Calculated properties

crystal; symmetry; system; theory; magnetic moment of Sn in the lowest-energy state [Bohr magnetons]; relaxation volume in the lowest-energy state [Å3]; shortest Sn–Zr interatomic distance in the most stable configuration [Å]; shortest Sn–C interatomic distance in the most stable configuration [Å]
ZrC; Fm-3m, no. 225; Sn diffusing by the vacancy mechanism, on C's site, paired with a vacancy of C; DFT (r2SCAN); 0; 21.3; 2.59; 3.31